DFT results

When InAlSb2 in P3m1 (-2.25% biaxial strain in the (0001) plane, other dimensions held) is calculated with r²SCAN, the theoretical band gap is 0.88 eV.
When Rh2CdHg3 in Cmmm (+3% uniaxial strain along [010]) is calculated with r²SCAN, the lowest optical phonon at the zone centre (negative if imaginary) is 49.48 cm⁻¹.